Within r2SCAN, Zr5CuIn4 (space group P4/mmm) is found to have a bulk modulus of 104 GPa. Ba4CrAs4 (space group P42/nmc) was studied in r2SCAN+rVV10 shifted to the HSE06 gap, where its refractive index at long wavelengths equals 3.21, its electronic permittivity equals 10.3, its refractive index at 589 nm equals 3.16, its birefringence at long wavelengths equals 0.213, its birefringence at 589 nm equals 0.383 and its onset of direct absorption at 1 per μm equals 0.85 eV. MgCu4Au (space group F-43m) was studied in r2SCAN, where its plasma frequency equals 6.29 eV, its rms Fermi velocity equals 8.07 ×10⁵ m/s and its resistivity times mean free path equals 10.8 ×10⁻¹⁶ Ω m². CaMnRhSi2 (space group I-4m2) was studied in r2SCAN, where its site moments (Ca) equals -0.03 μB, its site moments (Mn) equals 3.02 μB, its site moments (Rh) equals -0.06 μB and its site moments (Si) equals -0.09 μB. Sc4SnBiO (space group Cmcm) was studied in r2SCAN, where its states at the Fermi level equals 0.57 per eV per atom. C9H7NO (space group P21/c) was studied in r2SCAN+rVV10, where its mean Bader basin volume (C) equals 10.5 Å³, its mean Bader basin volume (H) equals 5.7 Å³, its mean Bader basin volume (O) equals 16.4 Å³ and its mean Bader basin volume (N) equals 21.3 Å³. Ag5Al6 (space group C2/m) was studied in r2SCAN, where its colour CIELAB (L*) equals 91, its colour CIELAB (a*) equals 0.00, its colour CIELAB (b*) equals -1 and its colour CIELAB (C*) equals 1. BaCeCl4 (space group C2/c) was studied in r2SCAN+U (remark: Two compounds that might be among its lowest competing phases, Ba9Ce6Cl34 (structure by analogy, space group I4/m, with 49 atoms in its primitive cell) and Ba8Ce7Cl34 (structure by analogy, space group I4/m, with 49 atoms in its primitive cell), went uncalculated, so the energy above the hull may be too low), where its energy above hull equals 16 meV/atom. Within r2SCAN, Pd9Ag2Sb (space group P4/mmm) is found to have a formation energy of -0.16 eV/atom. Within r2SCAN, Lu2Zn17 (space group P63/mmc) is found to have a resistivity times mean free path along worst axis of 20.4 ×10⁻¹⁶ Ω m². Within r2SCAN, Ti2NiRh (space group P4/mmm) is found to have a nearest neighbours (Ti–Ni) of 2.59 Å and a nearest neighbours (Ti–Rh) of 2.68 Å. Within r2SCAN+rVV10, Ag3OsBr6Cl2 (space group C2/m) is found to have a formation energy of -0.40 eV/atom. Within r2SCAN, Mn3PdP2 (space group Pmc21) is found to have a formation energy of -0.58 eV/atom. Within r2SCAN+U, ZnNiVO4 (space group Imma) is found to have a quadrupole coupling size (Ni) of 3.21 MHz, a highest NQR line (Ni) of 1.75 MHz, a field gradient Vzz (V) of 4.38 ×10²¹ V/m², a field gradient's asymmetry (V) of 0.81, a quadrupole coupling size (V) of 5.50 MHz and a highest NQR line (V) of 1.10 MHz. Fr2RuO2F4 (space group C2/m) was studied in r2SCAN, where its electron density of states mass equals 11 m_e, its effective density of conduction states at 300 K equals 9.2e+20 per cm³, its distance to the next conduction band equals 0.03 eV, its hole mass equals 32 m_e, its hole density of states mass equals 30 m_e and its effective density of valence states at 300 K equals 4.2e+21 per cm³. MnNi2Al3 (space group P4/mmm) was studied in r2SCAN, where its log moment slope with log volume equals 1.61 and its hydrostatic bulk modulus equals 130 GPa. Within r2SCAN, Sc3Fe4P4 (space group Immm) is found to have an elastic constant (C44) of 87.5 GPa, an elastic constant (C55) of 102 GPa and an elastic constant (C66) of 92.3 GPa. Within r2SCAN+rVV10, K2EuBr4 (space group Pbam) is found to have a calculated band gap of 1.13 eV. Within r2SCAN, Ag2Se2O7 (space group P-1) is found to have a bulk over shear modulus of 3.23, a longitudinal sound speed of 3.15 km/s, a transverse sound speed of 1.48 km/s, a mean sound speed of 1.66 km/s, a Debye temperature of 204 K and a minimum lattice thermal conductivity of 0.58 W/(m K). Within r2SCAN+U, CsFe(HPO4)F2 (space group C2221) is found to have a formation energy of -2.37 eV/atom. Within r2SCAN+rVV10, BaMgBi3 (space group Pbcm) is found to have a states at the Fermi level of 0.34 per eV per atom. Within r2SCAN+rVV10, C7H6Cl2N2S (space group P-1) is found to have a nearest neighbours (H–N) of 1.01 Å, a nearest neighbours (C–H) of 1.08 Å, a nearest neighbours (C–N) of 1.33 Å, a nearest neighbours (C–C) of 1.39 Å, a nearest neighbours (C–S) of 1.70 Å and a nearest neighbours (C–Cl) of 1.72 Å. Within r2SCAN, LaAg2Zn2 (space group I4/mmm) is found to have a nearest neighbours (Zn–Zn) of 2.52 Å, a nearest neighbours (Ag–Zn) of 2.65 Å and a nearest neighbours (La–Zn) of 3.30 Å. Within r2SCAN, CoNi2Pt8 (space group C2/m) is found to have a formation energy of -0.09 eV/atom.